We ran CCSD(T)//PBE0-D3(BJ) on the gas-phase reaction ZnHEt → ZnH + Et (remark: the same calculation in ωB97M-V missed its lab check) and found that its BDE_298 is 298.5 kJ mol⁻¹.
When the gas-phase reaction Zr(iBu)(OMe)3 → Zr(OMe)3 + iBu is calculated with ωB97M(2)//PBE0-D3(BJ) (remark: not checked against measurements), the BDE_298 is 282.5 kJ mol⁻¹.